First-principles data

With DFT-PBE, we obtain for rock-salt ZrC (Fm-3m, No. 225) a formation energy per atom of -0.93 eV atom⁻¹. In experiments on ZrC (Fm-3m), the formation enthalpy is -197 kJ/mol (fcc metal sublattice, 298 K).
Calculations on PdB3P3 (Amm2, No. 38) with rSCAN (remark: doubtful: it includes the strain energy of another functional's geometry) yield a formation energy per atom of 0.07 eV atom⁻¹.